DFT results

Zn5CuPd2 in I4/mmm, no. 139 by r²SCAN -> interband contribution to ε_2 at 3 eV 5.9, interband contribution to ε_2 at 5 eV 6.3